Calculated properties

Q: What does optB88-vdW//rev-vdW-DF2 give for the reaction Ru(CH3)Cp(CO)2* → Ru(CH3)(CO)2* + (Cp)* on Ru(0001) precovered with 10.1 H per nm² (surface cell area 1.59 nm²) (remark: the same calculation in rev-vdW-DF2 missed its lab check on clean surfaces' barriers; the search may have missed a lower arrangement of the layer; DFT didn't follow the whole path)?
A: The activation barrier from the adsorbed reactant is 0.73 eV and the energy of the transition state relative to the gas-phase reactant is -1.61 eV.

Task: estimate the rev-vdW-DF2 result for the Ti(CH3)Cl3* + H* → Ti(CH3)Cl2* + HCl* step on Si-terminated TiSi2(111) in the C54 structure at 17.6 nm⁻² H precoverage (surface cell area 1.36 nm²) (remark: this method missed its lab check on clean surfaces' barriers; the surface itself rearranges; the layer rearranges into a higher form than its reference, and a lower one may exist; it may split as it lands; the layer has a lower arrangement that the search missed; the barrier may be far too high, as the path may not begin at the reactant's lowest pose; the search may have missed a lower arrangement of the layer; may include a further rebuilding of the surface).
Answer: activation barrier from the separately adsorbed reactants 3.11 eV

Task: estimate the r²SCAN+rVV10 result for (La, V) co-doped monoclinic HfO2 (P21/c) with 9.38% La and 9.38% V on the cation sites (stress-free, Hf26La3V3O64 SQS supercell, one configuration) (remark: not checked against measurements).
Answer: mean optical permittivity 4.92

Task: estimate the r²SCAN+rVV10 on rev-vdW-DF2 geometries result for an ordered monolayer of the thiol C6HF5S (R-SH → RS* + ½ H2, R = pentafluorophenyl) on bare W(110) (remark: not checked against measurements; a small difference, which magnifies errors; at one density or more, a packing with broken molecules is lower, so the layer may not last).
Answer: reaction energy per added molecule (on going from 2.83 to 3.54 per nm², negative if favourable) -2.6 eV and reaction energy per added molecule (on going from 3.54 to 4.04 per nm², negative if favourable) -2.9 eV

Task: estimate the PBEsol on HSE06 geometries result for Te on P's site next to interstitial H in zinc-blende GaP (space group F-43m) (charge +1, spin 1/2, about Cs symmetry, nucleus: Ga with 4 P at 2.36 to 2.62 Å, with the most spin) (remark: this charge is never the stable one; the isotropic part lacks core polarization).
Answer: isotropic ⁶⁹Ga hyperfine coupling a 1076 MHz and axial ⁶⁹Ga hyperfine coupling b (A∥ = a + 2b) 54.7 MHz

Task: estimate the LAK on r²SCAN geometries result for an O atom (bonded to 3 Ga; 3.19 Å from the defect) at interstitial H (charge +1; as a hydroxyl; nearest metals Ga at 2.5 Å, Ga at 2.5 Å, Ga at 2.6 Å, Ga at 2.8 Å and Ga at 2.8 Å) in am-Ga2O3 (remark: such values missed their lab check; a learned potential made the glass).
Answer: quadrupole coupling C_Q of ¹⁷O 4.01 MHz

Task: estimate the rev-vdW-DF2//r²SCAN+rVV10 result for iPrOH adsorbed on hydroxylated monoclinic HfO2(-111), with 2.3 terminal OH, 2.3 bridging OH and 2.3 H2O per nm² (molecular adsorption, coverage 0.76 nm⁻²) (remark: not checked against measurements).
Answer: adsorption energy (negative if bound) -1.11 eV

Task: estimate the PBE0-D3(BJ) on r²SCAN+rVV10 geometries result for one triplet O2 molecule in amorphous ZrO2 (remark: not checked against measurements; a learned potential made the glass; the search can miss sites where the gas takes an electron or reacts; in some cells the gas is partly an ion, which semilocal DFT favours, or some of the gas's spin passes to the glass).
Answer: solution energy at the lowest site (from the free gas, negative if bound, median over 5 cells) 1.08 eV

Q: What does PBEsol on HSE06 geometries give for a Si vacancy (charge -1; spin moment 1 μB; 2.1 Å into the Si0.5Ge0.5 from the interface; nearest its centre are Ge at 2.0 Å, Si at 2.0 Å and Ge at 2.0 Å) in a stack of coherent Si0.5Ge0.5/Si(001) heterostructure with Si0.5Ge0.5 strained to the substrate (remark: atoms' shifts narrowly missed their lab check; one small model of the interface)?
A: The initial-state Si 2p binding-energy shift caused by the defect (one atom 3.6 Å from the defect's centre, the higher in value of 2 sorts there) is 0.09 eV, the initial-state Si 2p binding-energy shift caused by the defect (one atom 3.7 Å from the defect's centre) is -0.19 eV, the initial-state Si 2p binding-energy shift caused by the defect (mean over 2 atoms 3.8 Å from the defect's centre, the lower in value of 2 sorts there) is -0.30 eV, the initial-state Si 2p binding-energy shift caused by the defect (one atom 3.8 Å from the defect's centre, the higher in value of 2 sorts there) is -0.21 eV, the initial-state Ge 2p binding-energy shift caused by the defect (mean over 3 atoms 3.9 Å from the defect's centre) is -0.26 eV and the initial-state Si 2p binding-energy shift caused by the defect (mean over 2 atoms 3.9 Å from the defect's centre) is -0.37 eV.

Q: What does r²SCAN+rVV10 give for (Zn, Ge) co-doped layered hexagonal GaN with 25% Zn and 25% Ge on the cation sites, layers held flat (stress-free, Ga24Zn12Ge12N48 SQS supercell, one configuration) (remark: not checked against measurements)?
A: The energy relative to the wurtzite phase is 457.6 meV per formula unit.

Q: What does transition-state theory on RPBE with PBEsol's prefactor give for a lone N ad-atom on Mo(100) (remark: the same calculation in r2SCAN+rVV10 missed its lab check on barriers; probably depends on the cell's size)?
A: The rate per path of hopping in the easiest direction (25 °C) is 0.0090 s⁻¹, the rate per path of hopping in the easiest direction (100 °C) is 9.1 s⁻¹, the rate per path of hopping in the easiest direction (250 °C) is 24000 s⁻¹ and the rate per path of hopping in the easiest direction (400 °C) is 1.9e+06 s⁻¹.

Task: estimate the transition-state theory on RPBE//r²SCAN+rVV10 result for the reaction AsH* → As* + H* (decomposition of an adsorbed fragment; the group's H moves to a surface Ge atom that is two bonds from its site) bridging the two atoms of one dimer (Ge and Ge) on otherwise clean Si(001)-2×1, with its top layer of Ge (2.36 nm² cell) (remark: r2SCAN+rVV10 missed its lab check on barriers; the path was followed in a higher electronic state).
Answer: log10 of the rate constant of crossing the barrier in s⁻¹ (400 °C) 6.3, log10 of the rate constant of crossing the barrier in s⁻¹ (600 °C) 7.9, log10 of the rate constant of crossing the barrier in s⁻¹ (800 °C) 8.8 and log10 of the rate constant of crossing the barrier in s⁻¹ (1000 °C) 9.5

Task: estimate the ωB97M-V/SMD//B3LYP-D4 result for the second transition state in the aqueous cleavage of the Si-Si bond of Si(SiH3)(OH)2-SiH3 (a cluster model of silicon) by water (6 further explicit waters, in pure water, associative path; at this point: Si-Si breaks).
Answer: Si-Si Wiberg bond order (bond to the leaving group) 0.36, intrinsic atomic orbital charge on the central Si 1.38 e and intrinsic atomic orbital charge on the leaving Si -0.16 e

Q: What does r²SCAN-D4/SMD//B3LYP-D4 give for Si-O scission by HF with HCl (aqueous, SiO2 modeled as the cluster Si(OH)F2-OSi(OH)3) (3 extra explicit H2O, [preassociated etchant] = 1 M, associative mechanism) (remark: this method missed its lab check)?
A: The Gibbs energy of the reactant complex relative to the separated reactants (25 °C) is 9.6 kJ/mol, the Gibbs energy of the first transition state relative to the separated reactants (Si-F forms, 25 °C) is 32.6 kJ/mol, the Gibbs energy of the first intermediate relative to the separated reactants (adduct, 25 °C) is 13.0 kJ/mol, the Gibbs energy of the second transition state relative to the separated reactants (H transfer, 25 °C) is 18.5 kJ/mol, the Gibbs energy of the second intermediate relative to the separated reactants (adduct, 25 °C) is 19.7 kJ/mol and the Gibbs energy of the third transition state relative to the separated reactants (Si-O breaks, 25 °C) is 28.1 kJ/mol.

Q: What does DFT (r2SCAN) give for an O atom (bonded to 2 In and 2 Zn; 3.41 Å from the defect) (the lower in coupling of 2 such) at an O vacancy (charge +2; the missing O was bonded to 1 In, 1 Ga and 2 Zn; nearest metals Zn at 2.6 Å, In at 2.6 Å, Ga at 2.7 Å, Zn at 2.8 Å and Ga at 3.2 Å) in amorphous mixed oxide of indium, gallium and zinc in the atomic proportions 1:1:4 (remark: such values missed their lab check; a learned potential made the glass)?
A: The quadrupole coupling C_Q of ¹⁷O is -3.01 MHz and the field-gradient asymmetry η is 0.64.

Q: What does PBEsol ΔSCF on r²SCAN+rVV10 geometries give for an S atom (in C8H19MoN2S; bonded to H and Mo; accepting an H bond from O) of the adsorbed product of the step O-Mo(NtBu)2(NMe2)* + H2S → O-Mo(NtBu)2(SH)* + HNMe2 (earlier: Mo(NtBu)2(NMe2)2 binds at O-H and loses NMe2 as HNMe2) on α-cristobalite SiO2(101) with 4.9 single silanols per nm² (coverage 0.61 per nm²) (remark: its lab check passed, but had no case like this; the product may have lower forms)?
A: The core-level S 2p3/2 binding energy (from the vacuum level of the adsorbate-free surface, calibrated to one measured line) is 168.17 eV.

Task: estimate the rev-vdW-DF2//r²SCAN+rVV10 result for the reaction Ga(acnac)* + Cl* + Hacnac(g) → Ga(acnac)2* + HCl(g) (acnac = 4-iminopent-2-en-2-olate) at a top Ga atom (originally bonded to 3 N and 2 Cl) on GaN(0001) with 0.75 ML Cl (relative to top-layer Ga) (1.05 nm² surface cell) (remark: not checked against measurements; a state is an ion pair, not a neutral adsorbed molecule; a state may be metastable; crowded by its periodic images; the polar slab has an unscreened field).
Answer: reaction energy of the ligand's uptake 2.28 eV

Q: What does RPBE//r²SCAN+rVV10 give for the removal of one surface atom as AlF3(g) on initially bare (1-102) surface of α-Al2O3 after O → 2 F exchange at 8.2 O sites per nm² (1.22 nm² surface cell) (remark: not checked against measurements; a rebuilt layer, which a real surface needn't reach; an upper bound)?
A: The removal energy (at the easiest site found, with any ligands taken from the surface) is 2.18 eV.

Task: estimate the r²SCAN with HSE06 band edges result for a Bi dopant on a B site in zinc-blende BP (at the chemical-potential limit giving the lowest formation energy, Δμ(Bi) = 0 eV, Δμ(B) = -0.96 eV (elemental references)) (remark: not converged with the cell's size; not checked against measurements).
Answer: formation energy with Fermi level at valence band top (charge +1) 5.85 eV, formation energy with Fermi level at valence band top (charge 0) 7.18 eV and formation energy with Fermi level in mid gap 6.83 eV

Task: estimate the transition-state theory with Eckart tunneling on ωB97M-V//ωB97X-D3(BJ) result for gas-phase silyl group transfer between NbBr5 and SiH2Cl2 producing Nb(SiHCl2)Br4 and HBr (remark: not checked against measurements).
Answer: log10 of the reaction probability per collision (100 °C, high-pressure limit) -22.6, log10 of the reaction probability per collision (200 °C, high-pressure limit) -19.0, log10 of the reaction probability per collision (300 °C, high-pressure limit) -16.7 and log10 of the reaction probability per collision (400 °C, high-pressure limit) -15.0

Task: estimate the DFT-LDA result for perovskite CaTiO3 with 2 Na for Ca and 2 Nb for Ti in 8 formula units (one quasi-random cell, stress-free, space group P1, pseudocubic axes a ≤ b ≤ c) (remark: not checked against measurements; the perovskite cell's tilts and polarity may come from its cation order; the cell is polar, so this may be a frozen ferroelectric's response; includes local shifts around the defects).
Answer: ionic polarization from formal charges 14.7 μC/cm²

Task: estimate the DFT (r2SCAN) result for a Zn atom (neighbours O at 1.92, 1.95 and 2.03 Å; H at 1.75 Å; nearest metal Zn at 2.96 Å; 1.75 Å from the defect) at an O vacancy holding one H (charge +1; as H on metal; the missing O was bonded to 4 Zn; nearest metals Zn at 1.9 Å, Zn at 2.0 Å, Zn at 2.1 Å, Zn at 2.7 Å and Zn at 3.4 Å) in a-In-Zn-O (cation ratio In:Zn = 1:3) (remark: such values missed their lab check; a learned potential made the glass).
Answer: quadrupole coupling C_Q of ⁶⁷Zn -20.0 MHz and field-gradient asymmetry η 0.23

Q: What does HSE06 on r²SCAN geometries give for a Ga atom (bonded to 5 O; to 4 O without the defect; 2.64 Å from the defect) at interstitial H (charge -1; as a hydroxyl; nearest metals Zn at 2.6 Å, Zn at 2.6 Å, Zn at 2.6 Å, Ga at 2.6 Å and Zn at 2.8 Å) in amorphous In-Ga-Zn oxide (In:Ga:Zn = 1:3:6) (remark: such values missed their lab check; a learned potential made the glass; it may ionize in a larger cell; metals trap two of the electrons, and in HSE06 such forms are almost never as stable as charge +1; includes a lasting rearrangement of the glass)?
A: The quadrupole coupling C_Q of ⁷¹Ga is 11.5 MHz.

Q: What does HSE06 on r²SCAN geometries give for a Ga atom (bonded to 4 O at 1.83 to 1.86 Å) in a-In-Ga-O (cation ratio In:Ga = 1:5) (no defects, quench #4) (remark: such values missed their lab check; a learned potential made the glass; the sign means little, as η is near 1)?
A: The quadrupole coupling C_Q of ⁷¹Ga is 15.1 MHz.

Task: estimate the HSE06 on r²SCAN geometries result for an O atom (neighbours Ga at 1.84 Å (which has 4 O), In at 2.13 Å (4 O), In at 2.19 Å (6 O); 3.82 Å from the defect) at an O vacancy holding one H (charge 0; as H on metal; the missing O was bonded to 2 In and 1 Zn; nearest metals Zn at 1.8 Å, In at 2.2 Å, In at 2.3 Å, Zn at 2.9 Å and Ga at 3.5 Å) in amorphous mixed oxide of indium, gallium and zinc in the atomic proportions 2:1:2 (remark: not checked against measurements; a learned potential made the glass; it may ionize in a larger cell; this form is never the stable one in HSE06).
Answer: isotropic ¹⁷O hyperfine coupling -91.0 MHz, principal ¹⁷O hyperfine value (smallest in size) -80.0 MHz, principal ¹⁷O hyperfine value (middle in size) -80.0 MHz and principal ¹⁷O hyperfine value (largest in size) -114 MHz

Q: What does r²SCAN+rVV10 give for the band of the Si-N stretch of NH2 bonded to Hf and Si (4 modes per cell) at the reacting site before the step N-HfCl(NH2)2* + NH3 → N-Hf(NH2)3* + HCl (earlier: HfCl4 binds at N-H and loses Cl as HCl, then NH3 replaces the grafted group's Cl with NH2, releasing HCl (twice)) on β-Si3N4(0001) with 6.0 NH2 and 6.0 NH per nm² (1.5 nm² cell) (remark: such values missed their lab check in r2SCAN+rVV10; less sure, as it couples to atoms that were held)?
A: The harmonic wavenumber (intensity-weighted mean) is 806 cm-1 and the harmonic wavenumber with D in place of H is 754 cm-1.

Task: estimate the r²SCAN+rVV10 result for Gd-substituted wurtzite GaN (33.3% cation-site substitution) (uniform switching path through layered-hexagonal, (0001) film, ε_biax = +1%, one quasirandom Ga32Gd16N48 cell).
Answer: spontaneous polarization (half the charge switched along c) 102.6 μC/cm², mean travel of the anions relative to the cations 1.143 Å and effective charge of an anion over its travel -3.04 e

Q: What does hybrid DFT (HSE06) give for H at an interstitial site adjacent to a Mg dopant on a Sc site in cubic Sc2O3 (space group Ia-3) (most stable geometry for each charge state) (remark: the pair may not be bound; its two charges lie on unlike sites or axes; not checked against measurements)?
A: The transition level above valence band (0/-2) is 4.17 eV, the pressure coefficient of the transition level's height above the valence band (0/-2) is 10 meV/GPa and the pressure coefficient of the transition level's depth below the conduction band (0/-2) is -2 meV/GPa.

Task: estimate the DFT (r2SCAN) result for H at an interstitial site adjacent to a Ga dopant on a Sn site in rutile SnO2 (space group P4_2/mnm) (charge 0, Cs symmetry, local vibrational mode: the 3rd highest of 4, a bend or wag of H across its bond to O).
Answer: share of the mode's kinetic energy (on the defect's H) 0.87, share of the mode's kinetic energy (on an O 0.98 Å from the defect's H) 0.10 and angle of the motion from the c axis (for the defect's H) 0 degrees

Q: What does binary-encounter-Bethe (BEB) theory on G0W0 levels//ωB97X-D3(BJ) give for gaseous Ti(NMe2)3(O2CH) (name: tris(dimethylamido)(formato)titanium) (remark: not checked against measurements)?
A: The total electron-impact ionization cross section at 70 eV is 35.6 Å², the total electron-impact ionization cross section at 100 eV is 35.0 Å², the total electron-impact ionization cross section at 200 eV is 28.2 Å², the total electron-impact ionization cross section at 500 eV is 16.8 Å² and the total electron-impact ionization cross section at 1000 eV is 10.2 Å².

Task: estimate the r²SCAN with HSE06 band edges result for Ti on Al's site in Ga3AlP4 (space group P-43m) (an ordered alloy) (remark: this method missed its lab check on levels).
Answer: zero phonon line (electron capture at charge +1) 1.30 eV, relaxation energy (electron capture at charge +1) 0.13 eV, mean phonon energy (electron capture at charge +1) 38 meV, lower bound on the Huang Rhys factor (electron capture at charge +1) 3.5, classical barrier to nonradiative capture (electron capture at charge +1) 2.53 eV and emission width at 300 K (electron capture at charge +1) 0.21 eV

Q: What does DD-r²SCAN give for Ti at an interstitial site in hexagonal GeO2 (lowest-energy structure on the migration pathway) (remark: not checked against measurements)?
A: The lowest principal value of the elastic dipole (positive if it expands the crystal) (charge +2, Fermi level at the valence band top) is 1.1 eV, the middle principal value of the elastic dipole (positive if it expands the crystal) (charge +2, Fermi level at the valence band top) is 5.7 eV and the highest principal value of the elastic dipole (positive if it expands the crystal) (charge +2, Fermi level at the valence band top) is 7.4 eV.